ordered Mg0.5Hg0.5SiAs2 (I-4) | DFT (PBEsol) (remark: doubtful) | low-frequency dielectric constant 17.0
Al4N3P (P3m1) | r²SCAN+rVV10 | average DOS within approximately ±0.2 eV of the Fermi level 0.036 states/eV per atom
Rb2NaBaF6 (Fm-3m) | vdW-DF-cx (remark: without LO-TO splitting) | highest phonon wavenumber at q = 0 (without LO–TO splitting) 377 cm-1
Na2TlGaSe6 (Cm) | PET-OMat-S (machine-learned potential) | incompressibility 18 GPa
GaBNAs (Amm2) | r²SCAN+D3(BJ) | crystal density 4.315 g/cc | average nearest-neighbour interatomic distance 1.674 angstrom | lattice parameter a 3.315 angstrom | b-axis length 3.956 angstrom | unit cell dimension c 9.948 angstrom | average Ga-site bond length (2 nearest neighbors) 1.924 angstrom
silver thioaluminate (AgAlS2) (R-3m), -1.2% [1-100] uniaxial strain | HSE06+BSE | refractive index n at 589 nm with electron-hole interaction 2.913; vs measured: unstrained AgAlS2 (chalcopyrite, I-42d): refractive index 2.3
Pd4AgAl5 (P4/mmm) | HSE03 | theoretical VBM–CBM gap 0.00 eV
VRuIrPt (Pmmm) | DFT (PBEsol) | lowest zone-center optical phonon frequency (negative if imaginary) 54.22 cm-1
KTl2NbSe4 (I-42m) | AM05 | direction-averaged hole mass mh (harmonic mean) 0.513 m_e
CaHOF (R3m), biaxially strained by +0.8% in the (0001) plane | DFT (PBEsol) | lowest zone-center optical phonon frequency (negative if imaginary) 226.0 cm-1 | one-third of the trace of the high-frequency dielectric tensor 2.314 | direction-averaged n(0) 1.521 | birefringence (ne − no) -0.059
V2Ni3 (I4/mmm), keeping the V2Pd3 lattice | HSE06 hybrid DFT | lowest zone-center optical phonon frequency (negative if imaginary) 69.09 cm-1
ordered Ga1.5Al0.5PBi (R3m) | PET-OMat-S (machine-learned potential) | ΔHf -0.06 eV atom⁻¹